[r²SCAN+rVV10] slab model of the orthorhombic Pca21 HfO₂ (001) surface (free-standing, 12 cation layers), polar axis c, with 1 × (OH⁻ added on the positive face and H⁺ added on the negative face) per 26 Å² cell (remark: not checked against measurements): effective coordination number in cation layer 7 (counted from the polarization's positive face) = 6.8, effective coordination number in cation layer 8 (counted from the polarization's positive face) = 6.8, effective coordination number in cation layer 9 (counted from the polarization's positive face) = 6.8, effective coordination number in cation layer 10 (counted from the polarization's positive face) = 6.8, effective coordination number in cation layer 11 (counted from the polarization's positive face) = 6.7, effective coordination number in cation layer 12 (counted from the polarization's positive face) = 5.8
[r²SCAN+rVV10] slab model of the orthorhombic Pca21 Hf₀.₅Zr₀.₅O₂ (101) surface (free-standing, 8 cation layers), polar axis c, Hf and Zr in alternate planes, 1×2 cell, with 1 × (OH⁻ added on the positive face and H⁺ added on the negative face) per 74 Å² cell (remark: not checked against measurements): effective coordination number in cation layer 7 (counted from the polarization's positive face) = 6.4, effective coordination number in cation layer 8 (counted from the polarization's positive face) = 5.2